Computed values

N12 gives the (001) surface of CoCrP2 (space group P21/m) (17.3 Å film) (remark: doubtful: it includes the strain energy of another functional's geometry) a surface energy γ of 2.25 J/m^2.

MS0 predicts that ZrTi₂N₃ (space group P6̄2c, no. 190) has a DOS within ~0.4 eV of EF of 0.334 states/eV per atom, a spin polarization around the Fermi energy of -13.46 %, a maximum spin magnetic moment on a single atom of 0.707 μ_B and a formation energy referenced to the P6̄2m phases of TiN and ZrN of 16.51 meV per atom.

PBEsol+SOC gives the α-Cr(311) surface (3.8 Å film) (remark: doubtful) a net magnetization of 0.45 μB per atom.

v2-sregTM gives Mn₂Ru₂Rh₂SiGe (space group P4̄m2, no. 115) a net magnetization of 1.00 μB per atom.